Calculated properties

Fe₁₁Si₅ (No. 221) by r2SCAN → Fermi-level density of states 0.53 per eV per atom
FrYCuS3 (Cmcm) by r2SCAN+rVV10 → Fermi-level density of states 0.36 per eV per atom
CrCoRu (No. 11) by r2SCAN → Fermi-level density of states 0.80 per eV per atom
Ba₈Au₅Ge (No. 82) by r2SCAN → Fermi-level density of states 0.74 per eV per atom
LaRh₂In (No. 194) by r2SCAN → Fermi-level density of states 0.60 per eV per atom
La₂Cu₃In₅ (No. 72) by r2SCAN → Fermi-level density of states 0.42 per eV per atom
Ti2Pt4Cu3 (C2/m) by r2SCAN → Fermi-level density of states 0.47 per eV per atom
HfPd3Zn2 (P-3m1) by r2SCAN → Fermi-level density of states 0.46 per eV per atom
Mn₃FeNi₁₂ (No. 123) by r2SCAN → Fermi-level density of states 0.40 per eV per atom
Cu₄ScS₄ (No. 121) by r2SCAN → Fermi-level density of states 0.64 per eV per atom
Sr₂Au₂Ga (No. 12) by r2SCAN → Fermi-level density of states 0.67 per eV per atom
Rh₂InSi (No. 123) by r2SCAN → Fermi-level density of states 0.28 per eV per atom